KSr<sub>2</sub>AcS<sub>4</sub> (No. 10) by r2SCAN+rVV10 => m*<sub>DOS</sub> (electrons) 0.69 mₑ, conduction band effective density of states N<sub>c</sub> at room temperature 1.4e+19 per cm³, energy offset of the second conduction band from the first 1.71 eV, effective hole mass 1.3 mₑ, density-of-states mass m<sub>d</sub>* for holes 1.6 mₑ, N<sub>V</sub> (300 K) 5.2e+19 per cm³
CaNi<sub>8</sub>In<sub>3</sub> (No. 160) by r2SCAN => ΔE<sub>f</sub> -0.1 eV atom⁻¹